Calculated properties

compound; system; functional; remark; shortest Ir–O bond [angstrom]; largest bonded Ir–O distance [angstrom]; interatomic distance of the Ir-Si bond (adsorbate to substrate) [angstrom]; height above the topmost non-hydrogen atom of the adsorbate-free surface [angstrom]
dimerized Si(100) (2×1) with a monolayer of H, one on each dimer atom; "Ir atom (in C10H14IrO4; bonded to 4 O, and to Si of the surface) of the adsorbed product of the step Si-H* + Ir(acac)3 → Si-Ir(acac)2* + Hacac, surface coverage 0.85 nm⁻²"; r²SCAN+rVV10; the product may have lower forms; 2.00; 2.01; 2.31; 2.5